Simulation summary

crystal & space group & method & result \\
\hline
tetragonal CaCs$_{2}$H$_{4}$ & #139 & r2SCAN & in-plane (ab) hole effective mass 0.99 m_0; c-axis hole effective mass 8.9 m_0 \\
Sr6Au5 & Immm & r2SCAN & E$_{form}$ -0.70 eV per atom \\